Computed values

Crystal	Space group	Theory	Largest atomic magnetic moment [μB]	Saturation magnetic polarisation J_s [T]	Magnitude of the spin polarisation P at the Fermi energy [%]	Ferromagnetic stabilization energy relative to the lowest competing magnetic order [meV per magnetic atom]
Sn₄RhLa₅	Cmcm, No. 63	r²SCAN	0.17	0.00	0.00	-5
Pt₆Co₃Nb₂₀Si	Pm, No. 6	r²SCAN	1.53	0.00	0.00	-14
Nb₂TiO₆	P4₂/mnm, No. 136	r²SCAN	0.38	0.22	54	7.2
Ni₂₄Zn₅LiO₃₀	C2/m, No. 12	r2SCAN+U	1.66	0.01	14	-66